DFT results

The initial uptake of MoO2Cl2 with no inhibitor on a-WO3 (4.1 OH/nm², model of W native oxide) vs. a-HfO2 (6.7 OH/nm²) (precursor partial pressure 10 Pa) was studied in transition-state theory on r²SCAN+rVV10 (no better than guessing on published processes) (remark: this method missed its lab check on sticking probabilities; first steps on ideal surfaces, not a film's selectivity; one patch of a glass that a learned potential made; the limits are for a further step that takes 1 s or no time; this approach missed its lab check on selectivity; uptake on oxidised W may be too low), where its lower limit of log10 of the uptake rate on oxidised W over that on HfO2 (250 °C) equals -2.3, its lower limit of log10 of the uptake rate on oxidised W over that on HfO2 (400 °C) equals -2.8, its lower limit of log10 of the uptake rate on oxidised W over that on HfO2 (550 °C) equals -3.1, its upper limit of log10 of the uptake rate on oxidised W over that on HfO2 (250 °C) equals -0.5, its upper limit of log10 of the uptake rate on oxidised W over that on HfO2 (400 °C) equals -1.4 and its upper limit of log10 of the uptake rate on oxidised W over that on HfO2 (550 °C) equals -1.9.